According to r2SCAN+rVV10, the (10-11) surface of Sn2TeSe (R3m) (ending in half a plane of Se over Sn) has an electron work function of 3.94 eV.

According to DFT-r2SCAN, the (31-1) surface plane of Bi4MnS7 (No. 12) (top layer S, then Bi) has an occupied surface-state energy referenced to the valence band top of 0.19 eV and a mean of the two principal surface stresses (tension positive) of 0.1 N/m.

At the DFT-r2SCAN level, the complex formed by a H interstitial and a S dopant on a N site in wurtzite GaN (No. 186) shows a metastable (+/2+) CTL above the VBM of 2.30 eV and a metastable (0/+) CTL above the VBM of 0.88 eV.

According to DFT-r2SCAN, the (110) surface of Cr5Ge3 (I4/mcm) (ending in half a plane of Ge over Cr2Ge) has an electron work function of 4.79 eV.

At the r2SCAN+rVV10 level, the (01-12) surface plane of As3GeLa8Se4 (No. 166) (top layer La4GeAsSe2, then La4As2Se2 and, on the other side, top layer La4As2Se2, then La4GeAsSe2) shows a mean surface energy γ of 0.77 J/m² and an average isotropic surface stress (positive = tensile) of 1.0 N/m.

At the r2SCAN with HSE06 band edges level, an Al-on-Na antisite defect in Al6F21NaRb2 (No. 5) (at the allowed chemical potentials that minimize its formation energy) (remark: further charges may be stable; By its imaginary polar vibration the perfect crystal would distort at 0 K, and these numbers are for the undistorted form) shows a defect formation energy at the valence band maximum (q = +2) of -12.13 eV, a defect formation energy at the valence band maximum (q = +1) of -4.18 eV and a defect formation energy at the valence band maximum (q = 0) of 3.04 eV.

At the r2SCAN with HSE06 band edges level, interstitial N in CCaN2 (No. 166) (at the allowed chemical potentials that minimize its formation energy) shows a ΔHf (EF = E_VBM + Eg/2) of 4.60 eV.

At the DFT-r2SCAN level, a statistically disordered mixed crystal of La1.5Bi0.5Sn2O7 (No. 227) shows a formation energy from the elements of -2.52 eV atom⁻¹.